First-principles data

NbCuO₃ (space group P2₁/c, no. 14), -2% biaxial strain in the (001) plane; HSE12s; onset of strong absorption (10 per μm) 2.657 eV; reflectance at 589 nm 24.43 %; refractive index at 589 nm 2.955; extinction coefficient at 589 nm 0.002; refractive index at 193 nm 2.685; extinction coefficient at 193 nm 0.839
mercury(II) cyanamide (HgCN₂) (space group P2₁/c, no. 14), -1% biaxial strain in the (001) plane; rev-vdW-DF2; onset of strong absorption (10 per μm) 2.873 eV; reflectance at 589 nm 19.81 %; refractive index at 589 nm 2.604; extinction coefficient at 589 nm 0.016; refractive index at 193 nm 2.079; extinction coefficient at 193 nm 1.265
HfZr3O8 (space group I-42m); TPSS; onset of strong absorption (10 per μm) 4.604 eV; reflectance at 589 nm 16.82 %; refractive index at 589 nm 2.390; extinction coefficient at 589 nm 0.000; refractive index at 193 nm 2.700; extinction coefficient at 193 nm 1.004
Cu₂SO₃ (space group P2₁/c, no. 14), +1.6% biaxial strain in the (010) plane; mBJ; onset of strong absorption (10 per μm) 2.856 eV; reflectance at 589 nm 15.02 %; refractive index at 589 nm 2.265; extinction coefficient at 589 nm 0.003; refractive index at 193 nm 1.517; extinction coefficient at 193 nm 0.376
Y5AgSe8 (space group I-4), +3.38% shear strain between [001] and [100]; HSE12s; onset of strong absorption (10 per μm) 2.977 eV; reflectance at 589 nm 26.78 %; refractive index at 589 nm 3.145; extinction coefficient at 589 nm 0.000; refractive index at 193 nm 1.956; extinction coefficient at 193 nm 1.997
magnesium orthosilicate (Mg₂SiO₄) (space group P-3m1, no. 164); LAK; onset of strong absorption (10 per μm) 7.030 eV; reflectance at 589 nm 5.667 %; refractive index at 589 nm 1.625; extinction coefficient at 589 nm 0.000; refractive index at 193 nm 1.858; extinction coefficient at 193 nm 0.068 [expt.: Mg2SiO4 (forsterite): refractive index 1.67 (at 589 nm, single value for birefringent crystal)]
VTaP₂O₁₀ (space group P4mm, no. 99), at 4 GPa; DD-RSH-CAM; onset of strong absorption (10 per μm) 4.904 eV; reflectance at 589 nm 10.10 %; refractive index at 589 nm 1.932; extinction coefficient at 589 nm 0.000; refractive index at 193 nm 2.200; extinction coefficient at 193 nm 0.770
CdMgGe₂P₃As (space group P1, no. 1); HSE06 hybrid DFT; onset of strong absorption (10 per μm) 2.564 eV; reflectance at 589 nm 32.47 %; refractive index at 589 nm 3.647; extinction coefficient at 589 nm 0.085; refractive index at 193 nm 1.774; extinction coefficient at 193 nm 2.553